Cd$_2$FeMn$_7$Ta$_2$ [Pm]
functional: HSE06 hybrid DFT
remark: doubtful: it includes the strain energy of another functional's geometry
ΔE$_f$: 0.8 eV/atom

AlAu$_2$Sr$_2$ [Fdd2]
functional: r2SCAN+D4+SOC
remark: doubtful: it includes the strain energy of another functional's geometry
ΔE$_f$: -0.7 eV/atom

orthorhombic SnCd$_2$O$_4$
functional: DFT-LDA
remark: doubtful: it includes the strain energy of another functional's geometry
ΔE$_f$: -1.6 eV/atom

Ta7Ni6 [R-3m]
functional: r2SCAN+rVV10
ΔE$_f$: -0.3 eV/atom